Calculated properties

Q: What does HSE06-D3(BJ)//r2SCAN+rVV10 give for H2 adsorbed on methylated amorphous SiO2 (a model of SiOCH), with 2.8 Si-CH3 and 1.4 OH per nm², carrying the product of O-H* + Ru(EtCp)2 → O-Ru(EtCp)* + EtCpH (1.45 nm² cell) (remark: not checked against measurements; one patch of a glass that a learned potential made; the precursor's own reaction is doubtful; the slab may have a lower form)?
A: The non-dissociative adsorption energy (negative if bound) is -0.53 eV.

Q: What does detailed balance with unit sticking on rev-vdW-DF2 give for cyclo[C(CH2CH3)CH2CH2CH2CH] adsorbed on Si-terminated NiSi2(111) (remark: this method missed its lab check on binding energies)?
A: The log₁₀ of the desorption rate coefficient in s⁻¹ at 200 °C is 7.5, the log₁₀ of the desorption rate coefficient in s⁻¹ at 300 °C is 9.5 and the log₁₀ of the desorption rate coefficient in s⁻¹ at 400 °C is 10.8.

Q: What does PBE0-D3(BJ) give for gaseous CHCCHCCF2?
A: The minimum C-H distance is 1.060 angstrom, the r_max(C–H) is 1.09 angstrom, the minimum C-C distance is 1.200 angstrom, the length of the longest C-C bond is 1.42 angstrom and the C-F bond length is 1.32 angstrom.

Q: What does LAK give for NbIrSi in Pnma (relaxed using the r2SCAN functional, b the shortest axis and c the longest)?
A: The specific Sharvin conductance, (001) plane is 0.135 ×10¹⁵ S/m², the specific Sharvin conductance, (100) plane is 0.152 ×10¹⁵ S/m², the specific Sharvin conductance, (010) plane is 0.178 ×10¹⁵ S/m², the specific Sharvin conductance, (110) plane is 0.172 ×10¹⁵ S/m², the specific Sharvin conductance, (101) plane is 0.144 ×10¹⁵ S/m² and the specific Sharvin conductance, (011) plane is 0.173 ×10¹⁵ S/m².

Task: estimate the detailed balance with unit sticking on rev-vdW-DF2 result for AlCpCl2 adsorbed on Al-terminated Al3Ta(110) (remark: this method missed its lab check on binding energies).
Answer: log₁₀ of the desorption rate coefficient in s⁻¹ at 200 °C -7.7, log₁₀ of the desorption rate coefficient in s⁻¹ at 300 °C -3.3 and log₁₀ of the desorption rate coefficient in s⁻¹ at 400 °C -0.2

Task: estimate the RPBE//r2SCAN+rVV10 result for Cl-adsorbed cubic TaN(100) (θ = 1.3 Cl/nm², initially adsorbate-free surface) (0.77 nm² surface cell) (remark: the starting surface has a lower form).
Answer: E_vac − E_F 3.94 eV and work function change relative to the unmodified surface 1.00 eV

Q: What does PBEsol on r2SCAN+rVV10 geometries give for an isolated slab with 8 metal-atom layers built from bulk P42/nmc HfO₂ in the (100) orientation (indexed to lattice parameters 3.6, 3.6 and 5.2 Å, peroxo groups on both faces, from 3 added O per 37 Å² cell on each) (remark: not checked against measurements)?
A: The bulk energy difference ΔE, parent phase minus monoclinic (P21/c) phase is 134.8 meV per cation.

Task: estimate the DFT (r2SCAN) result for heavily W-doped In₂O₃ (Ia-3) with 3.12% substitution on the In sublattice (9.5×10²⁰ cm⁻³) (ordered array of neutral impurities, 6 nearest-neighbor O, pure host's r2SCAN lattice, local symmetry 2, spin-orbit coupling neglected) (remark: not checked against measurements; another form is close in energy, and other methods may prefer it).
Answer: Ω_cell × rms electron–dopant matrix element M_kk′ for k and k′ 0.62 Å⁻¹ apart at 1.21 eV from the band edge 40 eV Å³

Q: What does PBEsol on HSE06 geometries give for an O-site vacancy in rock-salt MgO (charge state +1, S = 1/2, approximately O_h symmetry)?
A: The total spin population on the Mg atoms is 0.74 electrons and the total spin population on the O atoms is 0.26 electrons.

Task: estimate the hybrid DFT (HSE06) result for interstitial H near the SiO₂/Si(110) interface (depth 0.0 Å in Si (interface 2), bonded to 1 O in charge state +1 and to 1 Si in charge state -1) (remark: one site in one model).
Answer: net spin magnetic moment in charge state -1 0.00 Bohr magnetons, shortest interatomic distance from the H atom to a bonded neighbour, Si, charge state -1 1.521 angstrom and Q(H) from IAO analysis, charge state -1 -0.17 e

Task: estimate the RPBE + Boltzmann transport result for Li₂PdGa in F4̄3m (remark: the same calculation in r2SCAN missed its lab check).
Answer: electron-phonon resistivity ρ_e-ph at T = 295 K 9.71 μΩ-cm, electron-phonon resistivity ρ_e-ph at T = 373 K 12.5 μΩ-cm and electron-phonon resistivity ρ_e-ph at T = 673 K 23.1 μΩ-cm

Q: What does CCSD(T)//ωB97X-D3(BJ) give for gaseous SiOF(OH) (name: fluoro(hydroxo)oxosilicon) (remark: not checked against measurements)?
A: The first vertical ionization energy is 11.68 eV, the adiabatic ionisation potential (AIP) is 11.03 eV, the VEA is 0.27 eV, the AEA is 1.02 eV and the negative-ion vertical detachment energy is 2.29 eV.

Q: What does rev-vdW-DF2 give for ZrF₄ (solid) (framework structure, space group P42/m, 8 formula units per primitive cell) (remark: this method missed its lab check on differences between like compounds; melting and decomposition are ignored; this functional's sublimation energies depend on the pseudopotentials)?
A: The decadic logarithm of the saturation pressure p_sat in Pa at 25 °C is -17.9, the decadic logarithm of the saturation pressure p_sat in Pa at 400 °C is 0.9, the decadic logarithm of the saturation pressure p_sat in Pa at 450 °C is 1.9, the decadic logarithm of the saturation pressure p_sat in Pa at 500 °C is 2.8 and the temperature at which the vapour pressure of the solid reaches 1 Torr is 733 K.

Q: What does PBE0-D3(BJ) give for the gas-phase reaction TiCl2(NMe2)2 → TiCl2(NMe2) + NMe2 (remark: not checked against measurements)?
A: The bond strength as the dissociation enthalpy at T = 298 K is 296.0 kJ mol⁻¹ and the entropy of reaction at 298 K and 1 bar is 185 J/(mol K).

Task: estimate the PBEsol at r2SCAN's lattice result for Si on Zr's site in monoclinic ZrO2 in P21/c (charge 0, C1 symmetry) (remark: the structure may be metastable in r2SCAN).
Answer: average Si–O bond length over 3 bonds to the defect Si 1.669 angstrom

Q: What does RPBE give for a single Cu adatom on the Co_0.75Ta_0.25 top layer of Co(0001) (remark: the same calculation in r2SCAN+rVV10 missed its lab check on metal adatoms; the added element's arrangement is assumed)?
A: The adatom adsorption energy, E_ads = E(slab+atom) − E(slab) − E(atom) is -2.971 eV.

Q: What does r2SCAN on r2SCAN+rVV10 geometries give for the reaction Si-CH3 + H2O → Si-OH + CH4 of one molecule with one Si-CH3 bond in amorphous carbon-doped silicon oxide (SiCOH) with a methyl/Si molar ratio of unity (represented by Si₂₂C₂₂O₃₃H₆₆) (a single typical 1.84 Å bond between the attacked Si (bound to 3 O, 1 C) and the leaving C (bound to 3 H, 1 Si, angles to the bond 109°, 112°, 112°)) (remark: barely checked against measurements; the glass is a bond-switching model; probably about 0.2 eV too low, to judge by coupled cluster on molecules)?
A: The reaction barrier measured from the free molecule and the empty glass is 1.91 eV and the reaction barrier measured from the molecule's most stable state beside the bond is 2.05 eV.

Q: What does transition-state theory on r2SCAN+rVV10 give for the reaction NH2N(CH3)2(g) → NH2* + N(CH3)2* (dissociative adsorption; NH2 goes to the N atom and N(CH3)2 to the Ga atom) at two top atoms that surface each other across a trough (bare Ga and bare N) on clean GaN(10-10) (1.32 nm² cell) (remark: this method missed its lab check on barriers)?
A: The log10(rate/s⁻¹) per free site from the gas at 1 Torr, 700 °C is 0.0, the log10(rate/s⁻¹) per free site from the gas at 1 Torr, 900 °C is 0.3, the log10(rate/s⁻¹) per free site from the gas at 1 Torr, 1100 °C is 0.6, the log10[k(700 °C)/s⁻¹], starting from the adsorbed state is 2.0, the log10[k(900 °C)/s⁻¹], starting from the adsorbed state is 4.2 and the log10[k(1100 °C)/s⁻¹], starting from the adsorbed state is 5.8.

Task: estimate the r2SCAN+rVV10 result for Ti(C5Me5)(OMe)3 adsorbed on bare C54-TiSi2(001) (non-dissociative adsorption, θ = 0.64 nm⁻²) (remark: partly dissociated, with a bond stretched by over 18%; the thin slab distorts; the surface is metastable, as it has a lower form).
Answer: shortest Ti-Si bond length between adsorbate and surface 2.70 angstrom, shortest C-Ti bond length between adsorbate and surface 2.68 angstrom, shortest O-Ti bond length between adsorbate and surface 1.95 angstrom, largest-magnitude change in Ti-O bond length on adsorption (signed) 0.327 angstrom, largest-magnitude change in Ti-C bond length on adsorption (signed) 0.132 angstrom and largest-magnitude change in C-O bond length on adsorption (signed) 0.029 angstrom

Q: What does hybrid DFT (HSE06) give for Mg₃TiNi₂ in Fd3̄m (structure optimized with r2SCAN)?
A: The specific Sharvin conductance, (001) plane is 0.318 ×10¹⁵ S/m², the specific Sharvin conductance, (110) plane is 0.323 ×10¹⁵ S/m² and the specific Sharvin conductance, (111) plane is 0.333 ×10¹⁵ S/m².

Q: What does RPBE-D3//r2SCAN+rVV10 give for SiH₃ on an initially clean TiO₂(101) surface, anatase polymorph (non-dissociative adsorption, θ = 0.86 nm⁻²) (remark: not checked against measurements; a self-trapped state could be lower; the gap nearly closes, so it's sensitive to the cell and method)?
A: The ΔE_ads (negative means binding) is -2.52 eV.

Q: What does HSE06 on r2SCAN+rVV10 geometries give for polar o-Hf₀.₅Zr₀.₅O₂ with 6.25% of the cations replaced by Mg and 3.12% of the O sites left vacant as compensation (fully relaxed, one Hf₁₅Zr₁₅Mg₂O₆₂ SQS, uniform switching through the tetragonal P4_2/nmc structure) (remark: not checked against measurements; the tetragonal structure is distorted)?
A: The ΔE_sw (switching barrier) is 33.3 meV per formula unit.

Task: estimate the r2SCAN-D4//PBE0-D3(BJ) result for the gas-phase reaction SiHCl3 + NH3 → SiHCl2(NH2) + HCl (remark: not checked against measurements; the barrier from the reactants' complex may be much higher).
Answer: ΔH^‡ at 298 K for one step, referenced to isolated reactants 45.0 kJ mol⁻¹

Task: estimate the PBEsol on r2SCAN geometries result for Li interstitial at the (111) CTB in C in Fd3̄m (net charge +1 e) (remark: not checked against measurements).
Answer: segregation energy at the lowest-energy site in the fault (negative = bound) -0.944 eV

Task: estimate the DFT (r2SCAN) result for a Ti dopant on a Ni site in NiAl in Pm3̄m (remark: it's magnetic in only some functionals).
Answer: ΔV_rel, 216-site supercell 9.9 Å^3, separation between the defect atom and its nearest Al neighbour 2.60 angstrom, Bader charge of the Ti defect atom 0.84 e and local magnetic moment of the Ti defect atom, positive when parallel to the cell's total moment 0.91 Bohr magnetons

Q: What does DFT (PBEsol) give for ε-Cu₃Sn in Pmmn (with b the longer of the a and b axes) (remark: not checked against measurements)?
A: The aa component of the squared intraband plasma frequency, (ħω_p,aa)² is 58.1 eV², the squared Drude plasma frequency (ħω_p)² along b is 55.1 eV² and the (ħω_p,c)² is 52.0 eV².

Task: estimate the PBE0-D3(BJ)/SMD//B3LYP-D4 with no outer waters result for the aqueous conversion of [Ge(C2H4NO2)(OH)3] (trigonal bipyramidal, singlet, ligand bound by 1 O on N and 1 carbonyl O, protonated at amide N) to [Ge(C2H4NO2)(OH)3(H2O)] (octahedral, singlet, ligand bound by 1 O on N and 1 carbonyl O, protonated at amide N) (balanced by liquid water; ligand, in any protonation state: acetohydroxamate) (remark: not checked against measurements).
Answer: ΔG°(25 °C) 28.1 kJ mol⁻¹

Q: What does HSE06 on r2SCAN+rVV10 geometries give for B1-phase AlN with In occupying 41.7% of cation sites (fully relaxed, single Al₂₈In₂₀N₄₈ SQS) (remark: the same calculation in r2SCAN+rVV10 missed its lab check)?
A: The relative energy with respect to the wurtzite phase is 578.9 meV per formula unit.

Q: What does r2SCAN+rVV10 give for Bi adatom on free-standing graphene with a 21.8° tilt grain boundary of pentagon-heptagon pairs (remark: this method missed its lab check)?
A: The maximum binding energy over all sites, relative to the free atom (positive = bound) is 0.19 eV, the energy at the top of the pass-through barrier, relative to the atom far from the sheet is 10.24 eV, the E_f at the lowest-energy site (μ_Bi = bulk Bi) is 2.35 eV, the relative energy of the pass-through transition state (zero: Bi atom in its bulk) is 12.79 eV, the energy at the most stable site relative to an adatom on the pristine sheet is -0.02 eV and the transition-state energy for passing through the sheet, relative to an adatom on the pristine sheet is 10.42 eV.

Task: estimate the ωB97X-D3(BJ) result for gaseous SnH2Et⁺ (singlet, cation of: ethyldihydridotin).
Answer: ZPE correction 2.131 eV

Q: What does DFT (r2SCAN) give for the complex formed by a N dopant on an O site and a N dopant on an O site in alpha-Al₂O₃ in R3̄c (net charge 0 e) (remark: such values missed their lab check, which had only other elements)?
A: The initial-state Al 2p core-level shift ΔE_B with respect to the perfect crystal for the atom at 1.7 Å from the defect centre is -0.75 eV, the initial-state Al 2p core-level binding-energy shift relative to the perfect crystal, averaged over 2 atoms 2.3 Å from the defect center is -0.37 eV, the initial-state Al 2p core-level binding-energy shift relative to the perfect crystal (single atom 2.4 Å from the defect center, lower value of the 2 inequivalent sites at that distance) is -0.29 eV, the initial-state ΔE_B(Al 2p) w.r.t. perfect crystal (one atom at r = 2.4 Å from defect center, higher-valued of 2 site types at this r) is -0.21 eV, the initial-state Al 2p core-level shift ΔE_B with respect to the perfect crystal for the atom at 2.7 Å from the defect centre is -0.08 eV and the initial-state Al 2p core-level shift ΔE_B with respect to the perfect crystal for the atom at 3.6 Å from the defect centre is 0.26 eV.

Task: estimate the r2SCAN ΔSCF on r2SCAN+rVV10 geometries result for a surface In atom (bonded to 4 O, and to 2 F of the adsorbate; 1.3 Å below the adsorbate-free surface's top heavy atom) beside intact adsorbed WF6 on OH-terminated amorphous InGaZnO₄ (6.9 OH nm⁻²) (adsorbate coverage of 0.86 per nm²) (remark: its lab check passed, but had no case like this; one small patch, and a learned potential made the glass; the surface is metastable, as it has a lower form; its calibration, in a metal, may not carry over; a bond of the surface opens).
Answer: In 3d5/2 core-level binding energy (CLBE, from the surface's pre-adsorption vacuum level, aligned to one measured peak) 449.77 eV